Formula	Theory	Minimum distance across the interface d_min [angstrom]	Interface dipole potential [eV]
P63/mmc V2AlC(0001) on P63/mmc TlInS2(0001)	r2SCAN+rVV10	2.64	1.05
film of nickel monoaluminide (110) on indium antimonide (110)	r2SCAN+rVV10	2.59	0.65
film of hafnium nitride (100) on potassium aurate (001)	r2SCAN+rVV10	3.12	0.77
Fm-3m TbAs(100) on P-4m2 HgCdTe2(001) [zincblende (100)]	r2SCAN+rVV10	2.72	-0.49